First-principles data

formula & space group & observed & functional & B$_{0}$ [GPa] \\
\hline
fluorite-type SrCl2 & Fm-3m & bulk modulus = 36.2 GPa & r²SCAN & 38 \\
MgHg$_{2}$Cd$_{2}$Te$_{5}$ & I$\bar{4}$m2 & - & r2SCAN+rVV10 & 42 \\
Ti$_{3}$Rh$_{2}$Al & Fd$\bar{3}$m & - & r²SCAN & 169 \\
Mg3(BO3)F3 & P63/m & - & r2SCAN+rVV10 & 119 \\